Calculated properties

1. NaLiNb2O6 (R3), +0.75% biaxial strain in the (11-20) plane: MACE-MPA-0 (machine-learned potential) volume 12.1 Å³/atom